Compound	Symmetry	System	Functional	Remark	Result
rock-salt PbSe	Fm-3m	interstitial Pt, in the growth that favours it most, with chemical potentials relative to the elements of -0.03 eV for Pt	r²SCAN+rVV10 with HSE06 band edges	a lower state may be missing; the defect may not keep this charge in a larger cell; not checked against measurements	formation energy with Fermi level at valence band top (charge +2) 1.61 eV; formation energy with Fermi level at valence band top (charge +1) 1.41 eV; formation energy with Fermi level at valence band top (charge -1) 2.59 eV
amorphous Al2O3 on amorphous In3GaZn2O8	-	O vacancy (charge +2; 0.6 Å into the amorphous In3GaZn2O8 from the interface; nearest its centre are O at 2.0 Å, Al at 2.0 Å and In at 2.3 Å) in a stack	PBEsol on HSE06 geometries	atoms' shifts narrowly missed their lab check; one small model of the interface; includes a wider rearrangement of the stack; atoms move off their sites	initial-state O 1s binding-energy shift caused by the defect (one atom 3.0 Å from the defect's centre, the lower in value of 2 sorts there) 0.35 eV; initial-state O 1s binding-energy shift caused by the defect (one atom 3.0 Å from the defect's centre, the higher in value of 2 sorts there) 0.68 eV; initial-state Ga 2p binding-energy shift caused by the defect (one atom 3.0 Å from the defect's centre) 0.17 eV; initial-state Al 2p binding-energy shift caused by the defect (one atom 3.0 Å from the defect's centre) 1.06 eV; initial-state Al 2p binding-energy shift caused by the defect (one atom 3.1 Å from the defect's centre) 1.32 eV; initial-state O 1s binding-energy shift caused by the defect (one atom 3.2 Å from the defect's centre) 0.81 eV